Compound & System & Theory & Remark & Result \\
\hline
the reaction SiH2Cl2* → SiHCl2* + H* on Co/Si-terminated CoSi(100) precovered with 4.3 PF3 per nm² & 1.17 nm² cell & optB88-vdW//rev-vdW-DF2 & not checked against measurements & reaction energy E_rxn, non-interacting separate adsorbates -0.15 eV \\
CH₂C(CH₂)NH* → CH₂C(CH₂)N* + H* on the Ni/Si-terminated NiSi(010) surface (lattice parameters b < a < c) & - & rev-vdW-DF2 & not checked against measurements & reaction energy E_rxn, non-interacting separate adsorbates 0.07 eV \\
bare rutile SnO2(110) & ligand transfer O* + NbCl5 → O-NbCl4* + Cl*, which hands Cl to a top Sn atom (originally bonded to 5 O), 1.29 nm² cell & HSE06-D3(BJ)//r2SCAN+rVV10 & not checked against measurements; sensitive to the slab's thickness & reaction energy with the separated reactants as the zero of energy -3.30 eV \\
Al(CH₃)₂* dissociation to Al(CH₃)* + CH₃* on Ni₂Al₃(101̄1)-Al & - & r2SCAN+rVV10//rev-vdW-DF2 & this method puts whole depositions too far uphill & reaction energy E_rxn, non-interacting separate adsorbates -0.61 eV \\